Relaxed structures from a DFT study of Si on Hf's site near the interface of monoclinic HfO2(001) on amorphous SiO2

They can include metastable forms and reference structures, such as a clean host or a free molecule. Learned potentials proposed many of the starting structures, and made any amorphous part.

A periodic cell (Hf99O356Si79, charge -2), relaxed in HSE06:
534
Lattice="11.5873 11.5557 0 -11.3424 11.5557 0 0 0 26.6217" pbc="T T T"
O 0.52 4.075 0.016
O -0.959 1.826 0.104
O 1.123 6.728 0.13
O 2.861 8.626 0.096
O -3.529 8.837 0.098
O 7.941 8.819 0.106
O -8.007 11.324 0.092
O 3.466 11.321 0.084
O -0.83 13.378 0.106
O 0.659 15.635 0.054
O 2.997 20.202 0.09
O 1.304 18.29 0.21
O -5.149 15.702 0.312
O 6.296 15.716 0.312
O -1.843 5.298 0.49
O 0.582 9.308 0.505
O -8.56 13.857 0.497
O 2.912 13.856 0.507
O -1.691 16.851 0.517
O 0.709 20.865 0.517
O -3.874 11.802 0.619
O 7.586 11.816 0.624
O -6.011 7.03 0.746
Hf -5.77 11.414 0.707
Hf 5.694 11.404 0.707
O 5.413 7.029 0.777
Hf 3.501 6.764 0.989
Hf -1.468 9.01 0.967
Hf 3.672 18.347 0.954
Hf -1.348 20.57 0.988
Hf 0.793 2.244 1.221
Hf 0.917 13.786 1.226
Hf -3.692 4.487 1.258
Hf -3.559 16.026 1.266
Hf -2.208 12.335 1.411
Hf 9.254 12.345 1.416
Hf -6.586 14.74 1.412
Hf 4.866 14.755 1.401
Hf 0.126 5.587 1.549
Hf -9.056 10.105 1.56
Hf 2.415 10.094 1.557
Hf 0.256 17.141 1.592
Hf -4.638 7.989 1.678
Hf 6.809 7.966 1.68
O 3.669 4.885 1.77
O -10.135 11.878 1.785
O 1.332 11.874 1.765
O -2.998 14.223 1.818
O 8.447 14.242 1.82
O 3.751 16.465 1.758
O -5.594 9.73 1.892
O 5.887 9.731 1.891
O -0.855 7.347 1.978
O -0.711 18.904 2.006
O -1.323 10.678 2.39
O 10.127 10.689 2.395
O -5.833 12.982 2.353
O 5.602 13.007 2.36
O 0.904 3.817 2.48
O -3.719 6.166 2.462
O 1.042 15.331 2.542
O -3.587 17.719 2.454
O -8.175 8.354 2.563
O 3.314 8.368 2.565
O -0.619 1.758 2.747
O 1.721 6.296 2.673
O -2.846 8.663 2.718
O 8.62 8.662 2.721
O -0.503 13.295 2.737
O -7.59 10.955 2.775
O 3.884 10.973 2.762
O -4.997 15.549 2.829
O 6.433 15.573 2.83
O 1.805 17.825 2.822
O -1.128 5.12 3.215
O -7.771 14.377 3.207
O 3.68 14.417 3.225
O -1.014 16.663 3.223
O 1.281 9.76 3.267
O -3.178 12.098 3.286
O 8.273 12.114 3.283
O 1.369 21.286 3.264
O -5.582 7.576 3.482
O 5.891 7.568 3.497
Hf 0.357 11.543 3.648
Hf 2.621 4.62 3.7
Hf -1.953 6.958 3.709
Hf -6.622 9.347 3.75
Hf -11.103 11.572 3.679
Hf -4.181 13.828 3.704
Hf 7.295 13.855 3.701
Hf 2.751 16.175 3.699
Hf -1.854 18.519 3.714
Hf 4.853 9.357 3.752
Hf -7.385 12.605 4.048
Hf 4.11 12.61 4.031
Hf 1.817 7.881 4.125
Hf -2.787 10.286 4.103
Hf 8.675 10.299 4.1
Hf 1.888 19.492 4.131
Hf -0.551 3.367 4.174
Hf -5.146 5.693 4.18
Hf -0.473 14.9 4.157
Hf -5.03 17.225 4.196
O -9.381 12.264 4.438
O 2.073 12.354 4.401
O -2.602 3.042 4.521
O 4.409 5.21 4.514
O -0.225 7.582 4.53
O -4.797 10.015 4.461
O 6.667 10.028 4.464
O -2.46 14.573 4.513
O 4.445 16.951 4.483
O -0.117 19.105 4.566
O 1.378 3.426 4.907
O -0.903 10.545 5.043
O 10.552 10.545 5.045
O -5.468 12.85 5.031
O 5.999 12.889 5.036
O -3.256 5.943 5.117
O 2.265 6.155 5.147
O 1.44 15.194 5.098
O -3.112 17.476 5.123
O -7.829 8.255 5.155
O 3.687 8.316 5.157
O -0.323 1.465 5.342
O 4.397 10.764 5.34
O -0.174 13.017 5.339
O -2.502 8.384 5.375
O -7.071 10.705 5.353
O -4.689 15.296 5.399
O 6.718 15.35 5.387
O 2.191 17.632 5.415
O -2.39 19.935 5.371
O 1.379 8.912 5.941
O -3.169 11.288 5.924
O 8.285 11.306 5.913
O -7.723 13.56 5.928
O 3.723 13.611 5.897
O 1.481 20.524 5.919
O -1.003 4.417 5.972
O -5.512 6.608 6.049
O -0.829 15.935 5.954
O 5.952 6.582 6.056
Hf 1.593 1.834 6.307
Hf -3.002 4.053 6.348
Hf -0.597 8.603 6.321
Hf -5.176 10.961 6.295
Hf 6.296 10.971 6.296
Hf 1.726 13.291 6.281
Hf -0.496 20.175 6.342
Hf 3.888 6.306 6.374
Hf -2.842 15.604 6.355
Hf 4.05 17.929 6.376
Hf -8.375 9.686 6.743
Hf 3.129 9.654 6.731
Hf -1.425 11.965 6.711
Hf 10.038 11.979 6.71
Hf -6.011 14.298 6.723
Hf 5.441 14.315 6.721
Hf -3.762 7.353 6.798
Hf 0.9 16.623 6.787
Hf -3.656 18.895 6.789
Si 0.306 5.149 6.912
O 2.133 11.444 7.031
O 4.385 4.488 7.139
O -4.75 9.126 7.112
O 6.736 9.134 7.106
O -9.345 11.462 7.051
O -2.35 13.783 7.141
O 9.066 13.789 7.13
O 4.486 16.1 7.145
O -0.368 6.768 7.188
O -0.026 18.409 7.237
O -0.58 10.26 7.637
O -0.476 21.822 7.645
O 4.044 8.019 7.733
O -5.095 12.584 7.658
O 6.326 12.615 7.659
O 1.772 14.911 7.711
O -2.942 5.651 7.786
O -7.475 7.973 7.766
O -2.764 17.213 7.769
O -6.681 10.527 7.937
O 4.799 10.541 7.923
O 0.018 1.266 7.96
O 1.786 3.072 7.951
O 0.233 12.838 7.952
O -4.289 15.177 8.003
O 7.121 15.174 8.001
O 2.568 17.479 8.041
O -1.987 19.742 8.037
O 2.689 5.983 8.127
O -2.15 8.202 8.069
O -0.39 4.675 8.547
O 2.026 9.303 8.507
O -2.5 11.634 8.522
O 8.922 11.624 8.51
O 4.391 13.99 8.535
O 2.122 20.867 8.509
O -6.947 13.999 8.59
O -0.187 16.258 8.619
O -4.824 7.037 8.685
O 6.669 7.033 8.681
Hf 3.293 4.195 8.945
Hf -5.805 8.812 8.94
Hf 5.663 8.807 8.924
Hf -10.374 11.139 8.862
Hf 1.098 11.096 8.866
Hf -3.431 13.421 8.901
Hf 8.045 13.426 8.903
Hf 3.437 15.765 8.968
Hf -1.271 6.515 9.096
Hf -1.118 18.063 9.063
Hf 9.374 9.835 9.346
Hf -6.634 12.157 9.294
Hf 4.831 12.156 9.278
Hf 0.212 2.886 9.369
Hf -4.387 5.204 9.429
Hf 2.524 7.539 9.433
Hf -2.092 9.835 9.36
Hf 0.279 14.441 9.369
Hf -4.256 16.757 9.44
Hf 2.603 19.123 9.445
O -4.08 9.539 9.74
O 7.394 9.528 9.738
O -8.629 11.812 9.687
O 2.832 11.814 9.662
O -1.826 2.422 9.882
O 0.519 7.115 9.877
O -1.701 13.986 9.879
O -6.235 16.434 9.895
O 5.201 16.447 9.867
O 0.643 18.666 9.921
O -0.211 10.131 10.199
O -0.093 21.702 10.198
O -4.746 12.391 10.266
O 6.708 12.401 10.256
O 2.137 14.734 10.304
O 2.031 3.193 10.43
O -2.537 5.392 10.412
O -7.056 7.735 10.39
O 4.436 7.741 10.395
O -2.384 16.927 10.397
O -6.327 10.221 10.528
O 5.136 10.234 10.506
O 0.591 12.542 10.549
O -3.998 14.838 10.54
O 7.456 14.853 10.53
O 0.477 1.005 10.55
O 2.94 17.155 10.635
O 2.825 5.606 10.676
O -1.775 7.906 10.749
O -1.653 19.463 10.739
O 2.105 8.839 11.125
O 8.966 10.957 11.135
O -7.014 13.149 11.105
O 4.44 13.187 11.065
O 2.224 20.398 11.108
O -0.222 3.936 11.218
O -2.494 10.945 11.151
O -0.091 15.426 11.255
O -4.771 6.13 11.526
Hf -9.015 12.774 11.542
Hf 2.448 12.763 11.516
O -4.622 17.682 11.529
Hf -2.238 3.627 11.566
Hf 4.705 5.91 11.621
Hf -4.403 10.45 11.611
Hf 7.06 10.456 11.595
Hf -2.127 15.181 11.582
Hf 4.82 17.488 11.621
Hf 0.127 8.242 11.698
Hf 0.23 19.813 11.705
Hf -0.704 11.522 11.827
Hf 10.752 11.539 11.813
Hf -5.209 13.754 11.798
Hf 6.253 13.761 11.787
Hf -7.626 9.476 11.902
Hf 3.844 9.463 11.888
Hf 1.571 4.578 12.047
Hf 1.671 16.145 12.023
Hf -3.055 7.019 12.382
O -3.932 8.754 12.389
O 7.533 8.768 12.391
O -8.445 11.142 12.381
O 3.028 11.147 12.35
Hf -2.936 18.591 12.38
O -6.333 15.4 12.51
O 5.127 15.416 12.491
O 1.45 6.878 12.596
O 1.575 18.434 12.57
O -0.43 9.828 12.709
O -0.327 21.404 12.709
O -1.703 13.195 12.803
O 9.758 13.211 12.796
O 2.658 14.446 12.843
O 2.545 2.868 12.911
O -4.139 12.222 12.891
O 7.323 12.23 12.877
O -7.474 7.718 13.005
O 3.998 7.725 13.009
O 7.729 14.629 13.038
O -2.126 4.934 13.087
O -6.004 10.497 13.101
O 5.456 10.506 13.085
O -3.722 14.622 13.05
O -1.994 16.502 13.085
O -0.988 7.059 13.181
O -10.666 12.208 13.153
O 0.81 12.208 13.157
O -0.861 18.633 13.187
O 3.288 5.398 13.289
O 3.401 16.95 13.27
Si 4.114 14.661 13.532
Si 2.716 6.889 13.593
O -6.549 13.148 13.639
O 4.899 13.158 13.598
Si -3.09 13.253 13.646
Si 8.367 13.266 13.634
Si -7.334 14.648 13.567
Si 2.827 18.439 13.585
O 0.46 4.754 13.664
O 0.594 16.339 13.654
Si -0.884 5.567 13.93
Si -0.758 17.139 13.93
Si -6.303 11.596 14.248
Si 5.15 11.61 14.224
O 1.604 9.825 14.281
O 1.714 21.367 14.271
O -3.402 6.913 14.37
O -3.273 18.481 14.372
Si -10.652 11.271 14.456
Si 0.819 11.279 14.464
O 4.005 15.066 15.05
O 2.307 7.408 15.078
O -7.531 11.034 15.098
O -0.685 11.012 15.061
O 10.779 11.011 15.071
O 3.918 11.068 15.076
O -7.414 15.094 15.074
O 2.413 18.952 15.068
O -3.142 13.229 15.273
O 8.315 13.241 15.261
O -5.201 11.789 15.406
O 6.25 11.81 15.382
O -1.071 5.367 15.535
Si 1.62 8.8 15.544
O -0.939 16.927 15.533
Si 1.723 20.343 15.536
O -2.494 9.089 15.561
O 8.953 9.104 15.583
O -9.834 11.95 15.706
O 1.621 11.96 15.723
Si -3.238 7.646 15.771
Si -3.121 19.208 15.777
O 0.077 8.651 15.98
Si -1.113 9.765 16.01
O 0.179 20.19 15.963
Si -0.995 21.32 16.017
Si -4.444 12.931 16.239
Si 7.007 12.947 16.22
Si -8.578 11.112 16.301
Si 2.893 11.131 16.299
O 6.767 7.846 16.435
O -4.693 7.86 16.423
O 6.117 14.302 16.433
O -5.33 14.284 16.463
Si -6.718 15.134 16.509
Si 4.723 15.143 16.476
O -9.028 9.587 16.683
O 2.462 9.603 16.686
O 4.8 5.148 16.826
O 4.884 16.721 16.762
O -2.443 6.874 16.987
O -2.317 18.432 16.986
Si -1.217 5.831 17.068
Si -1.092 17.391 17.066
O -1.252 10.324 17.504
O 10.242 10.313 17.518
O -7.807 14.512 17.516
O 3.653 14.536 17.512
O 0.146 6.547 17.566
O -7.96 11.865 17.578
O 3.522 11.889 17.567
O 0.27 18.106 17.567
O -6.891 7.712 17.656
O 4.57 7.708 17.667
O -4.121 12.326 17.704
O 7.325 12.338 17.684
Si -5.381 8.316 17.789
Si 6.079 8.316 17.796
Si 4.197 6.151 17.948
O -5.143 9.9 17.892
O 6.318 9.902 17.878
Si 4.317 17.709 17.917
O 2.616 5.989 18.119
O 2.739 17.558 18.123
O -1.448 4.666 18.217
O -1.326 16.225 18.213
Si -8.276 13.241 18.373
Si 3.195 13.26 18.367
O 1.494 1.725 18.703
Si -4.426 11.085 18.725
Si 7.031 11.093 18.706
O 1.62 13.289 18.69
Si 1.196 6.364 18.767
Si 1.317 17.924 18.771
Si -1.401 10.591 19.071
Si 10.063 10.593 19.079
O -4.816 7.687 19.185
O 6.641 7.704 19.203
O 5.091 17.21 19.241
O 4.944 5.687 19.3
O -2.994 10.694 19.391
O 8.465 10.705 19.37
O -0.599 11.938 19.433
O 10.86 11.941 19.449
O 1.33 7.72 19.615
O 1.436 19.276 19.625
Si -0.758 4.381 19.687
O 0.649 5.184 19.725
O -7.378 13.278 19.696
O 4.092 13.298 19.691
Si -0.637 15.937 19.683
O 0.771 16.737 19.722
Si 0.507 13.032 19.841
Si 0.384 1.474 19.857
O -0.707 9.394 19.916
O -5.509 11.399 19.878
O 5.949 11.407 19.859
O -0.599 20.955 19.943
O -0.446 2.839 20.009
Si -5.336 6.425 20.046
O -0.329 14.393 19.995
Si 6.128 6.448 20.078
O -4.101 5.439 20.308
O -3.977 17.013 20.32
O 1.83 10.13 20.44
Si 0.738 8.923 20.486
O -9.644 10.123 20.456
Si 0.848 20.476 20.503
Si -6.525 12.348 20.691
Si 4.943 12.358 20.68
O -1.683 4.873 20.921
O -1.561 16.424 20.919
O -10.155 12.553 21.202
O 1.312 12.561 21.185
Si -3.15 5.024 21.545
O -6.021 6.823 21.466
O 5.473 6.842 21.514
O 3.805 11.554 21.543
O -5.519 13.291 21.512
O 5.959 13.286 21.507
Si -3.026 16.577 21.55
Si -9.266 11.234 21.589
Si 2.202 11.243 21.572
O -7.662 11.543 21.556
O 0.565 8.484 22.037
O -6.121 15.769 21.999
O 5.344 15.758 21.989
O -3.6 15.157 22.143
O 7.868 15.162 22.149
O 0.683 20.028 22.053
Si -5.102 14.569 22.382
Si 6.369 14.566 22.379
Si 5.035 5.714 22.592
Si 5.144 17.263 22.562
O -3.192 6.22 22.655
O -3.053 17.759 22.677
O -9.747 10.601 23.02
O 1.713 10.619 23.002
O 3.546 5.851 23.129
O 3.654 17.385 23.103
Si 0.746 9.344 23.395
Si 0.87 20.882 23.414
O -5.471 5.86 23.839
O -0.698 9.819 23.914
O -5.28 14.03 23.903
O 6.188 14.03 23.901
O -5.328 17.389 23.869
O -0.569 21.364 23.936
Si -4.079 6.634 23.968
Si -3.94 18.173 23.99
O -4.36 8.193 24.237
O 7.11 8.175 24.25
O 1.7 4.662 24.327
O 10.257 12.243 24.334
O -1.2 12.253 24.327
O -0.234 2.966 24.399
O -0.105 14.533 24.422
O 1.838 16.209 24.36
O -3.185 10.417 24.487
O 8.283 10.401 24.495
Si 3.203 5.167 24.57
O 1.343 8.438 24.582
O -7.802 12.978 24.588
O 3.666 12.991 24.589
Si 3.34 16.727 24.562
O 1.456 19.964 24.601
O -0.767 5.487 24.724
Si -1.656 10.763 24.791
Si 9.809 10.755 24.804
O -0.616 17.053 24.755
Si -6.533 13.983 24.906
Si 4.939 13.989 24.908
O -7.202 15.439 24.905
O 4.28 15.451 24.913
Si 0.323 4.348 25.037
Si 0.46 15.904 25.07
Si -0.365 1.601 25.208
Si -0.236 13.157 25.21
O -3.318 6.04 25.263
Si -4.195 9.428 25.296
Si 7.276 9.412 25.306
O -3.172 17.593 25.289
Si -1.782 6.216 25.746
O 3.419 6.183 25.741
O -5.52 10.213 25.717
O 5.952 10.203 25.724
O -10.206 12.617 25.656
O 1.268 12.623 25.658
O 3.565 17.771 25.709
Si -1.638 17.771 25.776
O -1.336 7.724 25.976
Si -8.573 12.647 25.98
Si 2.9 12.648 25.982
O -1.182 19.275 26.008
Si 1.367 8.219 26.18
Si 1.498 19.773 26.203
O 9.976 10.748 26.416
O -1.484 10.753 26.402
O -6.124 13.387 26.371
O 5.343 13.394 26.374
